Simulation summary

Ca3SnF2 (Cmcm, no. 63) by optB86b-vdW (remark: doubtful: it includes the strain energy of another functional's geometry) -> formation enthalpy -2.40 eV atom⁻¹
HfRu2Sb2 (I4/mmm, no. 139) by hybrid DFT (HSE06) -> formation enthalpy -0.09 eV atom⁻¹
Hf4GeC2S (P-6m2, no. 187) by hybrid DFT (HSE06) (remark: doubtful: it includes the strain energy of another functional's geometry) -> formation enthalpy -1.18 eV atom⁻¹
Ga2Al2N3P (P3m1, no. 156) by DFT (PBEsol) -> formation enthalpy -0.71 eV atom⁻¹
BeMn3Se4 (R3m, no. 160) by r²SCAN+rVV10 (remark: not the ground state) -> formation enthalpy -0.82 eV atom⁻¹
WTi3N4 (P3m1, no. 156) by DFT (PBEsol) -> formation enthalpy -1.14 eV atom⁻¹
CaYTeSe (R3m) by DFT (r2SCAN) -> formation enthalpy -1.92 eV atom⁻¹
HfSnPtSeS5 (P1) by vdW-DF-cx (remark: doubtful: it includes the strain energy of another functional's geometry) -> formation enthalpy -0.81 eV atom⁻¹
CuIn2SbSe2 (I-4m2, no. 119) by SOGGA -> formation enthalpy -0.20 eV atom⁻¹
Hf4InGeN2 (P-6m2, no. 187) by hybrid DFT (HSE06) -> formation enthalpy -1.11 eV atom⁻¹
BaAuSn (P-6m2, no. 187) by AM05 (remark: doubtful: it includes the strain energy of another functional's geometry) -> formation enthalpy -0.67 eV atom⁻¹
CaCu2Se2 (P-3m1, no. 164) by DFT (PBEsol) -> formation enthalpy -0.84 eV atom⁻¹
Cs2KRbSe2 (P-4m2) by MACE-MPA-0 (machine-learned potential) -> formation enthalpy -1.08 eV atom⁻¹
MgHfRh4Zn2 (P4/mmm, no. 123) by MACE-MPA-0 (machine-learned potential) -> formation enthalpy -0.69 eV atom⁻¹
CuLu3Sb2Te2 (P-4m2) by DFT (PBEsol) -> formation enthalpy -0.49 eV atom⁻¹
Ti2Sn (P6_3/mmc, no. 194) by rMS-RPBEl -> formation enthalpy -0.41 eV atom⁻¹